Compound & Symmetry & Case & Theory & Remark & Result \\
\hline
Pb2HfTiO6 & I4/m & -0.8% biaxial strain in the (001) plane & DFT-PBEsol & - & calculated smallest direct gap 2.241 eV \\
GeSi11 & C2 & +0.75% shear strain between [100] and [010] & DFT (LDA) & - & calculated smallest direct gap 0.507 eV \\
La2TiMnS6 & Fm-3m & - & SevenNet-l3i5 (machine-learned potential) & - & formation energy -1.45 eV per atom \\
tetragonal Pb$_2$ZrTaO$_6$ & No. 123 & - & DFT-PBEsol & - & volume 13.7 Å³ per atom \\
orthorhombic Sr$_3$PbF$_8$ & No. 65 & - & PW91 & doubtful: it includes the strain energy of another functional's geometry & formation energy -3.57 eV per atom \\
HfOHCl & Pmm2 & - & BLYP & - & formation energy -1.22 eV per atom \\
monoclinic MgCo$_2$Sn$_2$S$_2$ & No. 12 & - & PET-OMat-S (machine-learned potential) & - & bulk modulus 62 GPa \\
rhombohedral BiSbS$_3$ & No. 160 & at 8 gigapascals & DFT (LDA) & - & density of states within about 0.2 eV of the Fermi level 0.215 states/eV per atom \\